DFT results

DFT (r2SCAN) run on HgP2 (P43212, tetragonal), Sb atom occupying a P lattice site (next to 2 P), 1 in 32 finished: lattice parameter a = 5.324 Å, c = 19.79 Å, mean distance between the dopant and its 2 nearest neighbours = 2.485 Å, change in cell volume per atom = 1.437 %
hybrid DFT (HSE06) run on ordered Ba0.5Ca0.5 (P4/nmm, tetragonal), (100) facet, 9.3 Å film finished: calculated electronic band gap = 0.0 eV
N12 run on ZrCo4Ge6 (I-42m, tetragonal), (001) facet, 12.8 Å film (remark: doubtful: it includes the strain energy of another functional's geometry) finished: surface formation energy = 1.5 J/m^2
hybrid DFT (HSE06) run on LaZr7Si4 (C2, monoclinic), middle pair (remark: doubtful: it includes the strain energy of another functional's geometry) finished: pair interaction energy (negative = attractive) = -0.132 eV
hybrid DFT (HSE06) run on ScIr6Si4 (P-6m2), neutral Ir vacancy (11-fold site), 33-atom cell, from the pure elements (remark: doubtful: it includes the strain energy of another functional's geometry) finished: formation energy = 2.3 eV
MS-B86bl run on Co2SnGe (P21/c) finished: DOS within ~0.4 eV of E_F = 0.740 states/eV per atom
hybrid DFT (HSE06) run on SrPt2GaGe (P4/nmm, tetragonal), (100) facet, 6.5 Å film (remark: doubtful) finished: DOS within ~0.2 eV of E_F = 0.292 states/eV per atom
HSEsol run on Ni2As (Fm-3m, cubic) finished: calculated electronic band gap = 0.0 eV
rVV10 run on MoSn4S10 (C2/m, monoclinic) (remark: without LO-TO splitting) finished: highest phonon wavenumber at q = 0 (without LO–TO splitting) = 302 1/cm
rVV10 run on ZrSe2Br2 (C2/m), Nb substituting for Zr, 1 in 10 finished: calculated largest energy gap near the Fermi level = 0.481 eV, calculated energy of the lowest unoccupied state relative to the highest occupied state = 0.481 eV
DFT (r2SCAN) run on CaTlInPbBr6 (R3, rhombohedral) finished: hole effective mass (harmonic mean over directions) = 4.296 mₑ, Hill shear modulus = 5.58 GPa, VRH-averaged elastic modulus E = 15.35 GPa, C11 = 31.86 GPa, C12 = 22.50 GPa, C13 = 16.53 GPa
DFT (r2SCAN) run on Pt4S2Se5Te (P3m1, trigonal), neutral Pt vacancy defect (site 3 of 4), 36-atom cell, from the pure elements (remark: doubtful: it includes the strain energy of another functional's geometry) finished: formation energy = 3.5 eV
DFT (r2SCAN) run on YRh2Pt (C2/m, monoclinic) finished: lattice parameter a = 9.100 Å, b-axis length = 5.254 Å, c = 9.269 Å
DFT-PBEsol run on VMoSi, (10-10) thin film, about 12 Å thick (on the ordered crystal's own axes) finished: DOS within ~0.2 eV of E_F = 0.757 states/eV per atom
DFT-PBEsol run on Ba2Ta5O9 (P4/mmm), neutral O vacancy (site 1 of 4), 32-atom cell finished: DOS within ~0.4 eV of E_F = 0.243 states/eV per atom
DFT-PBEsol run on Rh2O3(II)-type aluminum(III) oxide, Sb atom occupying an Al lattice site, 1 in 16 finished: substitution energy = 6.9 eV
DFT (r2SCAN) run on Fe5Co3 (I4/mmm), (100) surface, 5.9 Å film finished: magnetization M = 2.5 μ_B/atom
DFT (r2SCAN) run on Pd2Te3 (P-3m1) finished: lattice parameter a = 4.114 Å, c = 16.14 Å
hybrid DFT (HSE06) run on Y3ZrO (R-3m), Ti substituting for Zr, 1 in 7 finished: DOS within ~0.4 eV of E_F = 0.672 states/eV per atom, spin polarization near the Fermi level = -21.74 %, total magnetization of the cell = 13.67 μ_B, maximum local spin moment = 2.338 μ_B
hybrid DFT (HSE06) run on Mg3LaRh8 (Cm, monoclinic), neutral Mg-on-Rh antisite defect (site 2 of 4), 36-atom cell finished: DOS within ~0.4 eV of E_F = 0.512 states/eV per atom
hybrid DFT (HSE06) run on NaLi2Ca6N3Te3 (C2/m) finished: mean interatomic distance between lithium and its 2 nearest neighbouring atoms = 2.116 Å, mean interatomic distance between sodium and its 2 nearest neighbouring atoms = 2.409 Å
DFT (r2SCAN) run on CaNi2RuO6 (R3, rhombohedral), In atom occupying a Ru lattice site, 1 in 4 (remark: doubtful: the cells may differ in a second way, such as a distortion that only some of them made, so their differences needn't come from the stated change) finished: DOS within ~0.4 eV of E_F = 0.171 states/eV per atom, spin polarization near the Fermi level = 12.61 %
PBEsol+DMFT run on Co3Cu2 (R-3m), (10-11) surface, 6.4 Å film finished: calculated electronic band gap = 0.0 eV
r2SCAN+rVV10 run on Co2NiTe6 (P-31m, trigonal) finished: formation energy = -0.2 eV/atom
DFT (r2SCAN) run on Cs2NaNbOF5 (I4mm, tetragonal), Ta atom occupying a Nb lattice site, 1 in 4 (remark: doubtful: two programs disagree under PBEsol) finished: substitution energy = 0.0 eV
DFT (r2SCAN) run on MnAlGe (manganese aluminum germanide) (Pnma, orthorhombic), (100) facet, 6.2 Å film (remark: doubtful: a missing or small moment may come from starting with too little spin, or none) finished: mean nearest-neighbor separation = 2.451 Å, slab thickness between the outermost nuclei = 4.748 Å, closest atom–atom distance = 2.396 Å
DFT-PBEsol run on RuIr3O8 (R-3), neutral O vacancy (next to 2 Ir and 1 Ru), 24-atom cell (remark: doubtful: the average over energy may be far from the value at the Fermi level itself, and can even change the other way) finished: DOS within ~0.4 eV of E_F = 0.616 states/eV per atom
r2SCAN+rVV10 run on Rh2Ni3 (Immm, orthorhombic), (001) facet, 19.2 Å film finished: DOS within ~0.2 eV of E_F = 0.940 states/eV per atom, spin polarization near the Fermi level = -60.69 %, maximum local spin moment = 1.145 μ_B
hybrid DFT (HSE06) run on Ba2IrNiZn6 (R-3m, rhombohedral) finished: calculated electronic band gap = 0.0 eV
r2SCAN-L run on Zr5TiN6 (P-3m1, trigonal), neutral N vacancy defect (site 2 of 3), 36-atom cell finished: DOS within ~0.4 eV of E_F = 0.375 states/eV per atom
BEEF-vdW run on BaZn3Ga (I4mm, tetragonal) (remark: doubtful: it includes the strain energy of another functional's geometry) finished: formation energy = -0.3 eV/atom
DFT-PBEsol run on PbTe2 (I4/mcm, tetragonal) finished: atomic volume = 32 Å^3/atom